Computed values

1. second intermediate in the aqueous cleavage of the Ge-Ge bond of Ge(GeH3)(OH)F-GeH3 (a cluster model of germanium) by water, 3 further explicit waters, in pure water, associative path; at this point: with the bond broken and a new group on the center: ωB97M-V/SMD//B3LYP-D4 intrinsic atomic orbital partial charge on the central germanium atom 1.38 e, partial charge on the leaving germanium from intrinsic atomic orbital analysis -0.32 e